formula & system & functional & remark & Bader charge on the iron (Fe) atom at the migration transition state [e] & M$_{tot}$ at the migration TS [μB] & shortest interatomic distance to Fe at the migration transition state [Å] & strain energy of the amorphous host at the migration saddle point [eV] \\
\hline
added Fe atom in a-HfO$_2$ & net charge +2, mean of the cells & DFT-r2SCAN & a learned potential made the glass & 1.33 & 4 & 1.82 & 3.79 \\